DFT results

[RPBE//rev-vdW-DF2] N2O* → N2* + O* on Mo(110) precovered with 10.7 CO/nm², 1.12 nm² cell (remark: an adsorbed state may be short-lived; the layer rearranges into a higher form than its reference, and a lower one may exist; the reactant is unbound in this method, so this means little): reaction barrier measured from the adsorbed reactant = 0.10 eV
[rev-vdW-DF2] reaction Rh(acac)(cod)* → Rh(acac)* + cod* on Rh(111) precovered with 5.1 O per nm², 1.57 nm² cell, acac: acetylacetonate, cod: 1,5-cyclooctadiene (remark: this method missed its lab check on clean surfaces' barriers; the barrier may be far too high, as the path may not begin at the reactant's lowest pose; only an estimate, as no saddle converged): reaction barrier measured from the adsorbed reactant = 2.01 eV